First-principles data

Calculations on Pt2Ni5 (I4/mmm) with DFT (LDA) yield a density of states within about 0.2 eV of the Fermi energy of 1.736 states/eV per atom, a spin polarization near EF of -63.05 % and a maximum local spin moment of 0.653 μB. With HISS+SOC, we obtain for monoclinic HgP2 (Cm) a calculated min. direct gap of 1.089 eV and a hole effective mass mh* harmonically averaged over directions of 1.008 mₑ. Calculations on a Pt substitutional on Ir (Pt_Ir) in tetragonal Ge2Ir2U (I4/mmm) (sublattice concentration 1/10) with DFT-PBEsol (remark: not the ground state) yield a density of states within about 0.4 eV of the Fermi energy of 1.525 states/eV per atom, a spin polarization near EF of 64.54 %, a net μ_spin per cell of 11.29 μB and a maximum local spin moment of 1.975 μB. Calculations on the (001) surface of SrCuMnTe3 (P21/m) (9.0 Å film) with optPBE-vdW (remark: doubtful: it includes the strain energy of another functional's geometry) yield a surface formation energy of 0.35 J m-2. Calculations on a neutral vacancy on the N sublattice (V_N) in rhombohedral N6Nb5Zr (R32) (48 atoms per supercell, pure elements as reference) with DFT (r2SCAN) yield a defect formation enthalpy ΔHf of 3.12 eV. With rSCAN, we obtain for a neutral Rh vacancy in CrFe4Rh (F-43m) (24-atom cell) a density of states within about 0.4 eV of the Fermi energy of 1.107 states/eV per atom, a spin polarization near EF of 11.71 %, a net μ_spin per cell of 60.67 μB and a maximum local spin moment of 3.327 μB. With DFT-PBEsol, we obtain for InAlSb2 (Cm) an enthalpy of formation of 0.02 eV atom⁻¹. With HSEsol, we obtain for orthorhombic Cu3In (Immm) a density of states within about 0.4 eV of the Fermi energy of 0.213 states/eV per atom. With SevenNet-l3i5 (machine-learned potential), we obtain for monoclinic O4RuY (P2_1/c) a lowest optical-branch frequency at the BZ center (negative for an imaginary mode) of 55.20 1/cm. With r2SCAN+rVV10, we obtain for a neutral Fe-on-Sb antisite in Ti2FeCoSb2 (P-4m2) (24-atom cell) (remark: doubtful) a density of states within about 0.4 eV of the Fermi energy of 0.411 states/eV per atom, a spin polarization near EF of -27.95 %, a net μ_spin per cell of 6.298 μB and a maximum local spin moment of 3.053 μB. With r2SCAN+SOC, we obtain for a Zn substitutional on Pt (Zn_Pt) in hexagonal Al2IrMg4Pt (P-6m2) (sublattice concentration 1/4) a ΔE_sub of 2.37 eV. Calculations on a neutral vacancy on the Al sublattice (V_Al) in tetragonal Al2Hf2Pt (P4/mbm) (40 atoms per supercell, pure elements as reference) with PET-MAD-S 1.6 (machine-learned potential) yield a defect formation enthalpy ΔHf of 2.08 eV.